Simulation summary

Al5PSb4 [I-4], at 4.5 GPa by r²SCAN (remark: doubtful) → electron effective mass 0.32 m_e
ZnGa2S4 [P-3m1] by r²SCAN+rVV10 → electron effective mass 0.25 m_e
C₈H₁₄O₄ [P1], at a pressure of 0.5 GPa by rVV10 (remark: doubtful) → electron effective mass 5.75 m_e
hexagonal ZnTe [P6₃mc], ε_biax = -2.4% in the (101̄0) plane by GGA-PBEsol → electron effective mass 0.19 m_e [experimental value: unstrained ZnTe (F-43m): electron mass = 0.124 m_e (conduction band edge)]
SrMg₂As₂O₈ [P3̄] by HSE → electron effective mass 0.46 m_e
CsCl-type SrTe [Pm3̄m], at a pressure of 2 GPa by HSE → electron effective mass 0.35 m_e
InAlSb₂ [P4̄m2], at a pressure of 2 GPa by r²SCAN (remark: doubtful) → electron effective mass 0.14 m_e
palmierite-type Sr₃V₂O₈, ε_biax = +1.5% in the (0001) plane by GGA-PBEsol → electron effective mass 1.99 m_e
Li₂MgZnN₂ [R3m] by rev-vdW-DF2 → electron effective mass 0.19 m_e
In₄Ga₂P₅As [P3m1] by r²SCAN → electron effective mass 0.08 m_e
In₂O₃ [C2/m], at a pressure of 10 GPa by PBEsol+D3(BJ) → electron effective mass 0.14 m_e [experimental value: In2O3 (Ia-3) at ambient pressure: electron mass = 0.3 m_e (density-of-states)]
zircon-type LuVO₄, uniaxially strained by +1% along [110] by HLE16 → electron effective mass 1.63 m_e